{"compound": "Mo2CrSi", "space_group": "P42/mmc", "method": "r2SCAN+SOC", "magnetic anisotropy constant [MJ/m³]": -0.13, "magnetic anisotropy energy [meV per magnetic atom]": -0.044}
{"compound": "Cr₃Ni₅", "space_group": "Cmmm", "method": "r2SCAN+SOC", "magnetic anisotropy constant [MJ/m³]": 0.068, "magnetic anisotropy energy [meV per magnetic atom]": 0.0097}